PBE+D3(BJ) predicts that Ba2PbSnH8 (P4mm) has a lattice constant a of 4.243 Å, a lattice constant c of 10.16 Å, a density of 5.523 g/cm³ and a mean distance to the nearest neighbour of 2.251 Å.